* Ni2Co3 (space group R-3m), (0001) face, slab: large: RPBE N adsorption energy (RPBE) 0.36 eV